Task: estimate the DFT (PBEsol) result for ordered Sn₀.₅Ge₀.₅N (Ima2) (+1.5% biaxial strain parallel to (001)).
Answer: unit cell dimension a 5.717 Å, cell parameter along the b axis 7.813 Å, c-axis lattice parameter 5.064 Å, density 6.441 g/cm^3, avg. NN distance rNN 1.967 Å and minimum first-shell coordination distance d_min of Sn 2.258 Å

Q: What does DFT (PBE) give for ordered Hf₀.₈Zr₀.₂C (R3̄m) (+1% biaxial strain parallel to (0001))?
A: The unit cell dimension a is 3.328 Å, the c-axis lattice parameter is 40.14 Å, the density is 11.20 g/cm^3, the avg. NN distance rNN is 2.338 Å, the minimum first-shell coordination distance d_min of C is 2.335 Å and the longest C bond length in the first coordination shell is 2.358 Å.

Task: estimate the DFT (PBE) result for In₃PAs₂ (P3m1) ([0001] axis strained uniaxially by +2%).
Answer: unit cell dimension a 4.303 Å, c-axis lattice parameter 10.80 Å, density 5.033 g/cm^3, avg. NN distance rNN 2.641 Å, minimum first-shell coordination distance d_min of As 2.665 Å and longest As bond length in the first coordination shell 2.708 Å

Q: What does PBE+U give for TlCdFeF₆ (P3̄1c)?
A: The unit cell dimension a is 5.982 Å and the c-axis lattice parameter is 9.153 Å.

Task: estimate the DFT (PBEsol) result for TeSe₅ (C2).
Answer: unit cell dimension a 12.64 Å, cell parameter along the b axis 4.070 Å, c-axis lattice parameter 7.111 Å, density 5.699 g/cm^3, avg. NN distance rNN 2.487 Å and conventional unit cell angle β 123.7 degrees

Q: What does DFT (r2SCAN) give for In3Ga2P2As3 (R3m)?
A: The unit cell dimension a is 4.133 Å, the c-axis lattice parameter is 50.87 Å, the density is 5.101 g/cm^3, the avg. NN distance rNN is 2.484 Å, the minimum first-shell coordination distance d_min of As is 2.510 Å and the longest As bond length in the first coordination shell is 2.639 Å.

Experiment gives unstrained CaSO4 (CaSO4 II (anhydrite), Cmcm) a density of 2.96 g/cm³.
Task: estimate the DFT (PBE) result for CaSO₄ (anhydrous calcium sulfate) (F4̄3m) ([111] axis strained uniaxially by -2%).
Answer: unit cell dimension a 8.514 Å, density 1.466 g/cm^3, avg. NN distance rNN 1.601 Å, minimum first-shell coordination distance d_min of O 1.482 Å, longest O bond length in the first coordination shell 1.483 Å and mean transverse normal strain 0.788 %

Task: estimate the DFT (PBE) result for ZrTiV2Co4Si4 (Pm) (+1% biaxial strain in the (001) plane).
Answer: unit cell dimension a 6.197 Å, cell parameter along the b axis 3.696 Å, c-axis lattice parameter 6.890 Å, density 6.199 g/cm^3, avg. NN distance rNN 2.380 Å and minimum first-shell coordination distance d_min of Si 2.260 Å

Q: What does DFT (LDA) give for FeCoB (Ima2) (-1.5% biaxial strain parallel to (001))?
A: The unit cell dimension a is 4.047 Å, the cell parameter along the b axis is 4.847 Å, the c-axis lattice parameter is 4.986 Å, the density is 8.530 g/cm^3, the avg. NN distance rNN is 2.072 Å and the minimum first-shell coordination distance d_min of Co is 2.095 Å.

Q: What does DFT (PBE) give for ordered Hf₀.₂₅Zr₀.₇₅Se₂ (C2/m)?
A: The unit cell dimension a is 15.77 Å, the cell parameter along the b axis is 5.007 Å, the c-axis lattice parameter is 6.801 Å, the density is 6.710 g/cm^3, the avg. NN distance rNN is 2.691 Å and the conventional unit cell angle β is 92.11 degrees.

Task: estimate the DFT (r2SCAN) result for GaAlNAs (Pmm2) ([100] axis strained uniaxially by +0.75%).
Answer: unit cell dimension a 3.565 Å, cell parameter along the b axis 3.618 Å, c-axis lattice parameter 4.988 Å, density 4.791 g/cm^3, avg. NN distance rNN 2.101 Å and minimum first-shell coordination distance d_min of As 2.350 Å

Q: What does DFT (LDA) give for W₂MoSi₆ (C222) (-1.2% biaxial strain parallel to (010))?
A: The unit cell dimension a is 4.506 Å, the cell parameter along the b axis is 7.960 Å, the c-axis lattice parameter is 6.489 Å, the density is 9.018 g/cm^3, the avg. NN distance rNN is 2.519 Å and the minimum first-shell coordination distance d_min of Si is 2.512 Å.

Q: What does DFT (LDA) give for ordered Cd₀.₅Zn₀.₅O (P4̄m2) (remark: doubtful)?
A: The unit cell dimension a is 3.320 Å.

Task: estimate the DFT (PBEsol) result for ordered Sc₀.₂₅Al₀.₇₅N (Pm3̄m).
Answer: unit cell dimension a 4.188 Å, density 4.114 g/cm^3 and avg. NN distance rNN 2.094 Å

Q: What does DFT (PBEsol) give for ordered In₀.₅Al₀.₂₅Ga₀.₂₅N (Cm) (-0.5% biaxial strain parallel to (100))?
A: The unit cell dimension a is 12.26 Å, the cell parameter along the b axis is 3.309 Å, the c-axis lattice parameter is 5.778 Å, the density is 6.116 g/cm^3, the avg. NN distance rNN is 1.970 Å and the minimum first-shell coordination distance d_min of Ga is 1.954 Å.

Q: What does DFT (PBE) give for KScHf₂O₆ (Amm2)?
A: The unit cell dimension a is 8.200 Å, the cell parameter along the b axis is 5.704 Å, the c-axis lattice parameter is 5.986 Å, the density is 6.370 g/cm^3 and the avg. NN distance rNN is 2.095 Å.